Calculated properties

Q: What does HSE06 (relaxed in HSE06) give for Cl_O in amorphous In-Ga-Zn-O (In:Ga:Zn = 5:1:3) (where the host O had one 2.10 Å bond to Zn and three bonds to In of 2.10, 2.12 and 2.33 Å) (remark: a learned potential made the glass; not checked against measurements; one site in one model)?
A: The O vacancy filling energy relative to ½Cl2 (q = 0 empty, q = +1 filled, E_F at the CBM, negative if exothermic) is -1.83 eV and the O vacancy filling energy relative to ½Cl2 (q = +2 empty, q = +1 filled, E_F at the CBM, negative if exothermic) is -1.42 eV.